Ca₃GeN₃ (No. 148), N-site C, on 1 of 12 sublattice sites
functional: hybrid DFT (HSE06)
remark: doubtful: the run may have ended in a false, metastable or unconverged electronic or spin state
calculated widest DOS gap near the Fermi level EF: 0.834 eV
calculated highest occupied to lowest unoccupied eigenvalue gap: 0.000 eV
total magnetization of the cell: 0.251 μB
largest local spin magnetic moment μ_spin: 0.069 μB

Fe₆GaGe (No. 225)
functional: PET-OMat-S (machine-learned potential)
incompressibility: 140 GPa

CoPt2Ni (Pmm2), (110) surface, 4.3 Å film
functional: hybrid DFT (HSE06)
remark: doubtful: the cells may be in different spin or electronic states, so their differences needn't come from the stated change
electronic DOS in a window of about ±0.2 eV centered on the Fermi energy: 0.285 states/eV per atom
spin polarization near EF: 1.70 %
largest local spin magnetic moment μ_spin: 2.454 μB

Pd₈SbP₂ (No. 12)
functional: DFT (r2SCAN)
electronic DOS in a window of about ±0.4 eV centered on the Fermi energy: 0.366 states/eV per atom

Ba4Au3 (R-3m), (10-11) surface, 9.4 Å film
functional: PET-OMat-S (machine-learned potential)
surface energy σ: 0.28 J/m2

Zr₄TiIn₅ (No. 123), (110) surface, film 4.4 angstroms in thickness
functional: DFT (PBEsol)
WF: 3.95 eV

Pd₅Ag₂Bi (No. 12), neutral antisite Ag on the Pd sublattice (next to 4 Ag, 2 Bi and 6 Pd), simulation box of 32 atoms
functional: HISS
electronic DOS in a window of about ±0.4 eV centered on the Fermi energy: 0.279 states/eV per atom

TaAl7 (Fm-3m), Hg substituting for Al (next to 10 Al and 2 Ta), 1 in 56
functional: BEEF-vdW
electronic DOS in a window of about ±0.4 eV centered on the Fermi energy: 0.606 states/eV per atom

ZnIn₂S₂Se₂ (No. 1), Zn-site Cd, on 1 of 5 sublattice sites
functional: DFT (LDA)
remark: doubtful: it includes the strain energy of another functional's geometry
substitution energy: 0.35 eV

Ti₅Se₈ (No. 12), neutral missing Ti atom (site 2 of 3), Se-rich environment, 26 atoms per supercell
functional: MACE-MPA-0 (machine-learned potential)
defect formation energy: 0.08 eV

Mg₃Y₃PtPd₂ (No. 189)
functional: PET-OMat-S (machine-learned potential)
elastic modulus C44: 32.28 GPa
Voigt-Reuss-Hill Poisson ratio ν_VRH: 0.358
polycrystalline P-wave velocity: 4.042 km/s
isotropic aggregate VS: 1.901 km/s
Debye temperature from elastic constants: 228.1 K

Zr₃Ta₂Ge₃ (No. 193)
functional: hybrid DFT (HSE06)
electronic DOS in a window of about ±0.4 eV centered on the Fermi energy: 0.446 states/eV per atom

MgSi₂O₅ (No. 63), (001) surface, film 19.2 angstroms in thickness
functional: hybrid DFT (HSE06)
mean NN distance: 1.706 Å
separation of the film's two opposite outermost atomic planes: 18.36 Å
shortest nearest-neighbor distance: 1.548 Å

Ir₄Cu₃O₁₂ (No. 204), neutral Ir self-interstitial, simulation box of 38 atoms
functional: MS-PBEl
electronic DOS in a window of about ±0.4 eV centered on the Fermi energy: 0.600 states/eV per atom

VMo2 (Cmcm), (001) surface, 13.0 Å film
functional: DFT (PBEsol)
electronic DOS in a window of about ±0.2 eV centered on the Fermi energy: 0.787 states/eV per atom

ScTiIrNi (No. 216), (110) surface, film 4.4 angstroms in thickness
functional: rev-vdW-DF2
remark: doubtful: it includes the strain energy of another functional's geometry
surface energy σ: 1.63 J/m2